Calculated properties

Crystal & Symmetry & Theory & Calculated E$_{g}$ [eV] \\
\hline
Co4NiCu3 & R-3m & GGA-PBEsol & 0.0 \\
orthorhombic BeAg2GeTe4 & Ama2 & r2SCANh & 0.4 \\